DFT results

- orthorhombic ZnNaHCl2 (space group #47): PBEsol mean electron mass 0.76 electron masses
- rhombohedral ZrPbLa2O6 (space group #148): PBEsol mean electron mass 2.22 electron masses
- tetragonal Ca2BaPAs (space group #99): PBE mean electron mass 0.31 electron masses
- W3MoSe8 (space group Imm2), -0.5% biaxial strain in the (001) plane: GFN1-xTB (tight binding) (remark: doubtful) mean electron mass 0.67 electron masses
- hexagonal gallium monophosphide: AM05 mean electron mass 0.18 electron masses [lab value: GaP (F-43m): electron mass 0.25 m_e (n-type, cyclotron mass, B along [100], pulsed-field cyclotron resonance)]
- trigonal Ga3InS4 (space group #156), (0001) biaxial strain, ε∥ = +2%, ε⊥ = 0: vdW-DF-cx mean electron mass 0.18 electron masses
- monoclinic Ti3HfO8 (space group #12), [001]–[010] shear strain: +1.2%: GFN1-xTB (tight binding) (remark: doubtful) mean electron mass 1.31 electron masses
- orthorhombic AlGaBN3 (space group #38): rVV10 mean electron mass 0.34 electron masses
- cubic Zr2CaBaO6 (space group #225): PBEsol mean electron mass 0.49 electron masses
- trigonal Mo2Se3Te (space group #164), ordered, space group P-3m1, 24% unlike pairs: LDA (remark: doubtful: the gap is so narrow that the bands may be inverted) mean electron mass 0.57 electron masses
- monoclinic Ge3Si3N8 (space group #5), biaxial ε∥ = -1.2%, (010) plane: PBE mean electron mass 0.36 electron masses
- rhombohedral Pb4SSe2Te (space group #160), (0001) biaxial strain, ε∥ = +1%, ε⊥ = 0: PBE (remark: doubtful) mean electron mass 0.14 electron masses
- BiSnSbTe4, atomically thin sheet: revTPSS mean electron mass 0.11 electron masses
- rhombohedral Zn3Mg4O7 (space group #166): optB88-vdW mean electron mass 0.34 electron masses
- hexagonal CO2 (carbon dioxide) (space group #180), under an applied pressure of 12 GPa: LDA mean electron mass 0.76 electron masses
- Sb2S3 (diantimony trisulfide), atomically thin sheet: LDA mean electron mass 0.20 electron masses